Computed values

MS0 gives BaSrCrSnO₆ in #216 (-3% (001) biaxial strain) a net spin moment of 0.20 μB/atom.

DFT-PBEsol predicts that MnIr₂Zn in #225 (remark: not the ground state) has a compression modulus of 261 GPa.

DFT (LDA) gives Sr₃NiN₂O in #123 (remark: not the ground state; doubtful: it includes the strain energy of another functional's geometry) a formation energy of -1.59 eV/atom.

SCAN predicts that AuAlSiSe₄ in #82 has a calculated lowest direct bandgap of 1.882 eV.

DFT-HSE06 gives Sn4Se3S in C2 a formation energy of -0.22 eV/atom.

DFT-HSE06 predicts that Al₂Ga₂N₃As in #156 has an electronic DOS in a window of about ±0.2 eV centered on the Fermi energy of 0.046 states/eV per atom.

DFT-r2SCAN predicts that Sc₃CoCu₂Al₃ in #189 has a ρ_calc of 4.567 g/cm3, an average distance from each atom to its closest neighbor of 2.592 Å, an a of 6.832 Å, a lattice parameter c of 3.614 Å and a ⟨d⟩ from the Co site to its 9 NNs of 2.566 Å.

DFT-HSE06 predicts that barium metasilicate in #166 (-1.5% (0001) biaxial strain) has an a of 5.452 Å, a lattice parameter c of 20.00 Å, a ρ_calc of 6.197 g/cm3, an average distance from each atom to its closest neighbor of 1.990 Å, a shortest O–neighbor distance in the first coordination shell of 1.783 Å and a longest O–X distance (X = first-shell neighbor) of 1.835 Å. When unstrained BaSiO3 (P212121) is measured, the density is 4.4 g/cm³ (given as specific gravity).

DFT-r2SCAN gives Sc2Cu6Ge in C2/m (+3% uniaxial strain along [100]) an average volume per atom of 14.4 A^3/atom.

PET-OMat-S (machine-learned potential) gives Ru₈Co in #139 an average volume per atom of 13.9 A^3/atom.

DFT-PBEsol gives CsRbPb2Br6 in P4/mmm (+3.6% shear strain between [110] and [001]) an E_strained − E_unstrained of 0.589 meV atom⁻¹ and a shear stress σs of 0.132 GPa.

PET-MAD-S 1.6 (machine-learned potential) predicts that CdZnTe2 in Pna21 has an average volume per atom of 31.7 A^3/atom.